DFT results

[r2SCAN+rVV10] orthorhombic cesium telluride Cs2Te3 in Cmc21, (131) face: E_surf = 0.29 J/m²
[r²SCAN] orthorhombic CdSiN2 in Pna21, (010) face: E_surf = 1.91 J/m²
[r2SCAN+rVV10] monoclinic H3O2 in C2/c, (100) face: E_surf = 0.30 J/m²
[r²SCAN] monoclinic Sc4GeTe3 in C2/m, (101) face: E_surf = 0.55 J/m²
[r2SCAN+rVV10] monoclinic OsSbS in P21/c, (11-1) face: E_surf = 1.52 J/m²
[r²SCAN] rhombohedral Ni3S2, (01-12) face, ISPIN = 1: E_surf = 1.00 J/m²
[r2SCAN+rVV10] orthorhombic Hg2ZnSe2S in Cmc21, (110) face: E_surf = 0.34 J/m²
[r²SCAN] LiAlSi in F-43m, (111) surface (remark: may be polar): E_surf = 1.03 J/m²
[r²SCAN] rhombohedral Hf2NiGa3 intermetallic in R-3m, (21-31) face: E_surf = 1.83 J/m²
[r2SCAN+rVV10] monoclinic SbB3O6 in C2, (11-1) face: E_surf = 0.87 J/m²
[r²SCAN] cubic strontium copper ruthenium oxide SrCu3Ru4O12 in Im-3, (100) face: E_surf = 1.41 J/m²
[r2SCAN+rVV10] gamma-GaSe in R3m, (0001) face: E_surf = 0.13 J/m²
[r²SCAN] orthorhombic ScNiAl2 intermetallic in Cmcm, (010) face, ISPIN = 1: E_surf = 1.64 J/m²
[r²SCAN] Zr2SnC MAX phase, (10-11) face: E_surf = 1.76 J/m²
[r2SCAN+rVV10] Mg3CdSe4 in P-43m, (110) surface: E_surf = 0.60 J/m²
[r²SCAN] Ca4Hf4O11 in Pm, (010) surface: E_surf = 1.15 J/m²
[r2SCAN+rVV10] tetragonal Ag4TeSe5 in I4/m, (231) face: E_surf = 0.58 J/m²
[r²SCAN] tetragonal Na2HgGeTe4 in I-42m, (211) face: E_surf = 0.25 J/m²
[r²SCAN] monoclinic Ti8ON3 in P2/m, (10-1) face: E_surf = 2.38 J/m²
[r2SCAN+rVV10] triclinic AuSe4S2Br2 in P-1, (-112) face: E_surf = 0.23 J/m²
[r²SCAN] rhombohedral Ca4Al2Si2O11 in R-3c, (01-12) face: E_surf = 1.29 J/m²
[r²SCAN] rhombohedral PrAgAl2 intermetallic in R-3m, (10-17) face: E_surf = 1.24 J/m²
[r²SCAN] LaRhGa4 in Cmcm, (112) surface: E_surf = 1.10 J/m²
[r²SCAN] Mn3As in Cmcm, (010) surface: E_surf = 0.82 J/m²